First-principles data

According to B2GP-PLYP-D3(BJ)//ωB97X-D3(BJ), the H⁻ + GeH2(SH)⁺ ion-pair channel of gas-phase GeH3(SH) under electron impact (remark: not checked against measurements) has a reaction threshold energy from thermochemistry at 0 K of 10.16 eV. At the DFT-HSE06 level, a pristine In–O bond near the a-SiO2/a-InGaZnO4 interface (structural model 2) (0.4 Å into the amorphous SiO2 from interface 1, total charge 0, reaction: In-O + H2O → In-OH + H-O) (remark: one path at one site in one model; the bonds that change differ from those named; an end point may not be fully relaxed; may include a change elsewhere in the stack; the start differs between HSE06 and r2SCAN; not checked against measurements) shows an IS energy referenced to the separated reactants, neutral site and gas-phase H2O of -0.19 eV. According to r2SCAN+rVV10, a C atom (in C5H5N; bonded to H, N and C, and to Si of the surface) of reacted pyridine (inserted into a surface Si-Si bond) on silicon (100) surface in the 2×1 reconstruction with one fluorine atom bonded to each dimer atom (adsorbed at an areal density of 0.85/nm²) (remark: other products may be lower) has a length of the C–H bond of 1.10 Å, a length of the C–N bond of 1.47 Å, a bond length d(C-C) of 1.49 Å, a d(C–Si_surf) of 1.96 Å and a z coordinate relative to the highest non-hydrogen atom of the slab without adsorbate of -0.1 Å. According to optB88-vdW//rev-vdW-DF2, CH3C(CH3)N adsorbed on the Ni/Si-terminated NiSi(111) surface (remark: the same calculation in rev-vdW-DF2 missed its lab check) has a formation energy referenced to gas-phase CH4, NH3 and H2 of 1.50 eV. At the PBE0-D3(BJ) level, gaseous Hf(NMe2)3(OPh) shows a r(Hf-N) between the central atom and the ligand of 2.021 Å, a r(Hf-O) between the central atom and the ligand of 1.966 Å, an intrinsic atomic orbital (IAO) charge of the central Hf atom of 1.42 e and an atoms-in-molecules (AIM) charge of the central Hf atom of 2.49 e. At the HSE06 on r2SCAN geometries level, an O atom (bonded to 2 In and 1 Zn; 2.90 Å from the defect) at interstitial H (charge -1; as H on metal; nearest metals Zn at 1.6 Å, In at 2.1 Å, Zn at 2.1 Å, Ga at 3.0 Å and In at 3.2 Å) in amorphous InGaZnO4 of low density (4.75 g/cm³) (remark: such values missed their lab check; a learned potential made the glass; usually not the lowest form at this charge) shows a ¹⁷O quadrupole coupling constant (C_Q) of -5.78 MHz. At the PBEsol on r2SCAN geometries level, H_i at the I1 fault lying in the (0001) plane in hexagonal indium mononitride (P6_3mc) (in the q = +1 charge state) (remark: not checked against measurements) shows a minimum segregation energy over sites in the planar fault, for the side of the polar fault on which the defect has the lower energy, negative if bound to the fault of -0.014 eV. According to r2SCAN+rVV10//rev-vdW-DF2, the reaction Ir(MeCp)(chd)* + O* → Ir(MeCp)* + cyclo[CH(O)CHCH2CH2CHCH]* on Ir(111) precovered with 7.4 O per nm² (1.61 nm² cell, chd: 1,3-cyclohexadiene) (remark: the same calculation in rev-vdW-DF2 missed its lab check on clean surfaces' barriers; an adsorbed state may be short-lived; the path may rise further; only an estimate, as no saddle converged) has a ΔE‡ from the separately adsorbed reactants of 1.37 eV. At the rev-vdW-DF2 level, an ordered monolayer of the aminosilane C6H17NSi (O-H* + R-SiMe2(NMe2) → O-SiMe2R* + HNMe2, R = ethyl) on hydroxylated α-Al2O3(0001), with 15.3 bridging OH per nm² (2.56 molecules per nm², 2 per cell) shows an avg. no. of bonds to substrate of 1 per molecule and a mean molecule–substrate silicon–oxygen bond distance of 1.67 Å. According to DFT-r2SCAN, a Ni atom occupying a Mo lattice site (Ni_Mo) in orthorhombic molybdenum hemicarbide (Pbcn) (rich conditions defined by equilibrium with the elemental solids or by vacancy formation energies falling to zero, other intermetallic or compound phases disregarded) (remark: not checked against measurements) has a solution energy of Ni under Mo-rich conditions, relative to bulk Ni of 1.14 eV and a solution energy of Ni under C-rich conditions, relative to bulk Ni of 0.88 eV. At the DFT-r2SCAN level, P hopping between interstitial positions in hexagonal elemental ruthenium (P6_3/mmc) (P at the maximum of the energy profile for [001] diffusion, neighboring 3 Ru) shows a lower P vibrational frequency ħω normal to the jump path in a rigid host lattice of 78 meV and a vibrational quantum of P for the higher of two modes orthogonal to the reaction coordinate (rigid host) of 78 meV. According to r2SCAN+rVV10, the reaction Hf(NEtMe)4 → C12H31HfN4* + H* (by C-H scission; Hf(NEtMe)4 = tetrakis(ethylmethylamido)hafnium) at a full inhibitor layer of 3-hexyne (bound by hexyne → C6H9* + ½ H2; 2.7 per nm²) on Cu (111), bare (A = 1.48 nm² per cell) (remark: not checked against measurements; a product has no bond to the surface, and might desorb; the inhibitors move aside, over an unknown barrier) has a final-state energy with products adsorbed, relative to reactants at infinite separation of 0.60 eV. According to r2SCAN on HSE06 geometries, N on O's site next to interstitial H in HfSiO4 (I41/amd) (charge -1, spin 1/2, about C1 symmetry, nucleus: O with 1 Si at 1.61 Å and 2 Hf at 2.18 to 2.19 Å, 2.19 Å from the atom with the most spin) (remark: this charge is never the stable one; the sign means little, as η is near 1) has a nuclear quadrupole coupling constant of ¹⁷O of -2.51 MHz. At the r2SCAN+rVV10 level, epitaxial Ti strained to the in-plane lattice of Ag(100) (3 atomic layers) shows a surface work function of 4.13 eV, a minimum interatomic distance between the first monolayer and substrate Ag of 2.92 Å, a top-layer spin magnetic moment per atom (Hirshfeld, absolute value) of 1.02 μ_B and a top-layer d-band centroid relative to the Fermi energy of 1.24 eV. At the RPBE//rev-vdW-DF2 level, the transfer of one CH3CH(CH3)O ligand from adsorbed Ti(CH3CH(CH3)O)(NH3) onto the N/Ti-terminated TiN(100) surface to leave adsorbed Ti(NH3) (remark: the top lies below the separated reactants or products) shows an activation energy from the adsorbed reactant of 1.02 eV. According to RPBE//r2SCAN+rVV10, the reaction Si* + F* + SiCl4(g) → SiCl* + SiFCl3(g) at a top Si atom (originally bonded to 3 O and 1 F) on alpha-cristobalite SiO2 (101) surface bearing 4.9 F per square nanometre (surface area of 1.63 nm² per cell) (remark: not checked against measurements) has a ligand uptake energy (negative = exothermic) of 0.06 eV.